First-principles data

According to r2SCAN+rVV10, GaN(101̄0) with all top-layer Ga capped by one F and all top-layer N by one H, plus 6.1 adsorbed HF per nm² (0.99 nm² cell) (remark: a rebuilt layer, which a real surface needn't reach; from a provisional projection) has a mean ICOHP of the intact back bonds to Ga before the modification (surface N bonded to 1 H of the added atoms) of -5.72 eV and a mean ICOHP of the intact back bonds to Ga after the modification (surface N bonded to 1 H of the added atoms) of -5.52 eV.